Computed values

Q: What does r²SCAN+rVV10 give for a (0 1 0)-oriented surface of VNb7La8O32 in P2?
A: The E_surf is 0.87 J/m2.

Task: estimate the r2SCAN meta-GGA result for the (001) surface of Rb5Sb2P2 in C2/m.
Answer: E_surf 0.19 J/m2

Q: What does r²SCAN+rVV10 give for a (0 0 1)-oriented surface of ZnCu2SiTe2Se2 in Fmm2 (remark: may be polar)?
A: The E_surf is 1.01 J/m2.

Q: What does r2SCAN meta-GGA give for a (1 1 0)-oriented surface of NiTmSi2 in Cmcm (without spin polarization)?
A: The E_surf is 1.60 J/m2.

Task: estimate the r2SCAN meta-GGA result for the (101) surface of Sr5Ag2O8 in I4/mmm (remark: may be polar).
Answer: E_surf 1.19 J/m2

Q: What does r2SCAN meta-GGA give for a (1 0 -1)-oriented surface of two-layer pseudowollastonite (CaSiO3) in C2/c?
A: The E_surf is 0.78 J/m2.

Task: estimate the r²SCAN+rVV10 result for a (0 1 0)-oriented surface of AuNaP in Cmce.
Answer: E_surf 0.33 J/m2

Task: estimate the r²SCAN+rVV10 result for a (0 0 1)-oriented surface of arsenopyrite-type RuSbTe in P2_1/c.
Answer: E_surf 1.10 J/m2

Task: estimate the r²SCAN+rVV10 result for the (10-11) surface of Hf3Se2 in P63/mmc.
Answer: E_surf 1.90 J/m2

Task: estimate the r2SCAN meta-GGA result for a (1 0 2)-oriented surface of Sn4Au3Rb in P4/mmm (remark: perhaps lowered by a distortion).
Answer: E_surf 0.39 J/m2

Q: What does r2SCAN meta-GGA give for the (0001) surface of Ta2W5 in R-3m?
A: The E_surf is 3.68 J/m2.

Task: estimate the r2SCAN meta-GGA result for a (11-21)-oriented surface of SnBaGe3O9 in P-6c2 (remark: perhaps lowered by a distortion).
Answer: E_surf 1.32 J/m2